Simulation summary

An O atom (bonded to 3 In and 1 Zn; 3.64 Å from the defect) at interstitial H (charge -1; as a hydroxyl; nearest metals Ga at 2.7 Å, In at 2.8 Å, In at 2.8 Å, Zn at 2.9 Å and In at 2.9 Å) in amorphous form of InGaZnO<sub>4</sub> was studied in r2SCAN (remark: such values missed their lab check; a learned potential made the glass; it may ionize in a larger cell; metals trap two of the electrons, and in HSE06 such forms are almost never as stable as charge +1), where its ¹⁷O quadrupolar coupling constant C_Q equals 2.15 MHz and its EFG asymmetry parameter η equals 0.56.